Calculated properties

## Cs2Rb2K3NaS4 (space group Fmm2)
HSE06 hybrid DFT results
remark: doubtful: it includes the strain energy of another functional's geometry
E$_{mix}$ (ref. CsRbNa$_2$S$_2$ and CsRbK$_2$S$_2$, both P4mm): 10.93 meV per atom